Computed values

[PBEsol on r2SCAN+rVV10 geometries] perovskite BaZrO₃ supercell of 8 formula units with 1 Zr replaced by Sc and another 1 by Ta, lowest-energy config. found, stress = 0, SG P4/mmm, pseudocubic a ≤ b ≤ c (remark: not checked against measurements; its symmetry isn't settled): average Born effective charge of Ba along the a axis = 2.75 e, average Z*bb(Ba) = 2.75 e, site-averaged BEC of Ba along c = 2.76 e, average Born effective charge of Zr along the a axis = 6.12 e, average Z*bb(Zr) = 6.12 e, site-averaged BEC of Zr along c = 6.14 e